a free-standing (001) film of 6 cation layers cut from polar orthorhombic (Pca21) ZrO2, polar axis c, with 1 HF taken up on each face per 27 Å² cell, faces named by its polarization as cut
functional: one-shot HSE06 on r2SCAN+rVV10 orbitals and geometries
remark: not checked against measurements; the film left that phase as it relaxed, and what it became depends on the search; rough, as the bare film leaves this phase
ΔE per adsorbed HF with respect to the clean film (negative when adsorption is favored): -2.161 eV

(111)-cut slab of r-phase (R3) HfO2 with 5 cationic layers and vacuum on both sides, Miller indices referred to the 5.1 × 5.1 × 5.1 Å cell, 1 HF per face per 44 Å² surface cell, face labels follow the polarization of the film as cut
functional: LDA on r2SCAN+rVV10 geometries
remark: not checked against measurements; the film left that phase as it relaxed, and what it became depends on the search; rough, as the bare film leaves this phase
ΔE per adsorbed HF with respect to the clean film (negative when adsorption is favored): -2.503 eV